formula, space group, case, functional, remark, result, measured
Eu2PBr, "R-3m, no. 166", -, PBEsol, "doubtful: the average over energy may be far from the value at the Fermi level itself, and can even change the other way", density of states within about 0.2 eV of the Fermi level 2.542 states/eV per atom, -
VFeIrNi, "Pmmm, no. 47", -, optB86b-vdW, doubtful, density of states within about 0.2 eV of the Fermi level 0.663 states/eV per atom; mean Fermi velocity 3.144 10⁵ m/s; spin polarisation near the Fermi level -32.26 %; largest spin moment on one atom 1.935 μB, -
Ti2FeIr2CuGa2, "P-4m2, no. 115", -1% biaxial strain in the (001) plane, PBEsol, -, "density of states within about 0.2 eV of the Fermi level 0.529 states/eV per atom; spin polarisation near the Fermi level 23.22 %; largest spin moment on one atom 0.809 μB; energy relative to the unstrained cell 2.049 meV/atom; mean in-plane stress, positive in tension -1.588 GPa", -
Sc4Ir3, "R-3m, no. 166", +1% uniaxial strain along [11-20], r²SCAN, -, "density of states within about 0.2 eV of the Fermi level 0.585 states/eV per atom; energy relative to the unstrained cell 0.782 meV/atom; uniaxial stress, positive in tension 1.312 GPa", -
KNp2Te6, "Immm, no. 71", +3% biaxial strain in the (001) plane, LDA, -, density of states within about 0.2 eV of the Fermi level 2.375 states/eV per atom; spin polarisation near the Fermi level 92.34 %, -
Mn3Co3Ni, I4mm, -, PBEsol, not the ground state, density of states within about 0.2 eV of the Fermi level 1.397 states/eV per atom; spin polarisation near the Fermi level 4.38 %; largest spin moment on one atom 0.533 μB, -
Mo2NiCuAl4, Amm2, -, HSE06, -, density of states within about 0.2 eV of the Fermi level 0.405 states/eV per atom, -
Ni2Al3, "I4/mmm, no. 139", -, r²SCAN, -, density of states within about 0.2 eV of the Fermi level 0.247 states/eV per atom, -
IrGe, "C2/m, no. 12", -, PBEsol, -, density of states within about 0.2 eV of the Fermi level 0.357 states/eV per atom; shear modulus (Hill average) 90.98 GPa; Young's modulus (Hill average) 237.6 GPa; Poisson's ratio (Hill average) 0.306; longitudinal speed of sound in a polycrystal 4.841 km/s; transverse speed of sound in a polycrystal 2.561 km/s, -
Hf5RhRu4, P4/mmm, -2% biaxial strain in the (001) plane, mBEEF, doubtful, density of states within about 0.2 eV of the Fermi level 0.438 states/eV per atom, -
Ba4Ni, "Fdd2, no. 43", -1% biaxial strain in the (001) plane, GAM, -, "density of states within about 0.2 eV of the Fermi level 0.944 states/eV per atom; energy relative to the unstrained cell 1.128 meV/atom; mean in-plane stress, positive in tension -0.225 GPa", -
W3Mo3Pt2, "P-4m2, no. 115", +1.2% biaxial strain in the (001) plane, optPBE-vdW, -, "density of states within about 0.2 eV of the Fermi level 0.862 states/eV per atom; energy relative to the unstrained cell 3.831 meV/atom; mean in-plane stress, positive in tension 3.327 GPa", -
VWSi2C4, "P3m1, no. 156", -, HSE06, -, density of states within about 0.2 eV of the Fermi level 0.225 states/eV per atom, -
ZrV3, "P4/nmm, no. 129", -, LDA, -, density of states within about 0.2 eV of the Fermi level 1.405 states/eV per atom, -
Ba2MgAgAl4, "C2/m, no. 12", -1.6% uniaxial strain along [010], r2SCAN+SOC, -, density of states within about 0.2 eV of the Fermi level 0.581 states/eV per atom, -
Sc6RuS2, "P-62m, no. 189", -, WC, -, density of states within about 0.2 eV of the Fermi level 0.960 states/eV per atom, -
InAs, "P63/mmc, no. 194", -, LDA (VWN), -, density of states within about 0.2 eV of the Fermi level 0.411 states/eV per atom; mean Fermi velocity 7.660 10⁵ m/s, -
NbIrCo, "P63/mmc, no. 194", -, HSE06, -, density of states within about 0.2 eV of the Fermi level 0.516 states/eV per atom; shear modulus (Hill average) 144.5 GPa; Young's modulus (Hill average) 373.5 GPa; elastic constant C11 518.3 GPa; elastic constant C12 242.3 GPa; elastic constant C13 159.1 GPa, -
La2Zn5Al3, "P-4m2, no. 115", at 4.5 GPa, PBEsol, doubtful, density of states within about 0.2 eV of the Fermi level 0.384 states/eV per atom, -
monoclinic CoGe, "C2/m, no. 12", -, rVV10, -, density of states within about 0.2 eV of the Fermi level 0.590 states/eV per atom, -
Fe3Sn2, "R-3m, no. 166", "+3% uniaxial strain along [0001], other dimensions held", PBEsol, -, "density of states within about 0.2 eV of the Fermi level 0.530 states/eV per atom; spin polarisation near the Fermi level 7.43 %; largest spin moment on one atom 2.086 μB; energy relative to the unstrained cell 7.487 meV/atom; uniaxial stress, positive in tension 5.424 GPa", "unstrained Fe3Sn2 (rhombohedral, R-3m): ordered moment = 2.02 μB (for Fe, 4.2 K)"
Ir3Ni3Cu, "Cm, no. 8", -, PBEsol, -, density of states within about 0.2 eV of the Fermi level 1.454 states/eV per atom, -
Bi2Te3-type In2Te3, "R-3m, no. 166", at 1 GPa, LDA, -, density of states within about 0.2 eV of the Fermi level 0.299 states/eV per atom, -
Ti3MoGa2, Cmmm, -, LDA, -, density of states within about 0.2 eV of the Fermi level 0.457 states/eV per atom, -
Ca4Ni4Pb, C2/m, -, WC, -, density of states within about 0.2 eV of the Fermi level 0.651 states/eV per atom, -
MoSi3C4, Amm2, at 6 GPa, PBEsol, -, density of states within about 0.2 eV of the Fermi level 0.392 states/eV per atom, -
CaIn2, "P63/mmc, no. 194", +1.5% biaxial strain in the (11-20) plane, r²SCAN, -, "density of states within about 0.2 eV of the Fermi level 0.131 states/eV per atom; energy relative to the unstrained cell 3.063 meV/atom; mean in-plane stress, positive in tension 1.228 GPa", -
Ti3Al, "Pm-3n, no. 223", -, SG4, doubtful, density of states within about 0.2 eV of the Fermi level 1.328 states/eV per atom, -
Mn2CoSi, "F-43m, no. 216", -, LDA, -, density of states within about 0.2 eV of the Fermi level 0.806 states/eV per atom; mean Fermi velocity 1.504 10⁵ m/s; spin polarisation near the Fermi level 86.29 %; largest spin moment on one atom 2.236 μB, -
Pd4In, "Imma, no. 74", -, r2SCAN-L, -, density of states within about 0.2 eV of the Fermi level 0.699 states/eV per atom, -
HfPd2In, P4/mmm, +1.5% uniaxial strain along [100], MS-PBEl, -, "density of states within about 0.2 eV of the Fermi level 0.475 states/eV per atom; mean Fermi velocity 4.399 10⁵ m/s; energy relative to the unstrained cell 0.944 meV/atom; uniaxial stress, positive in tension 0.961 GPa", -
La5As4Bi, I4/mmm, -, WC, -, density of states within about 0.2 eV of the Fermi level 0.092 states/eV per atom, -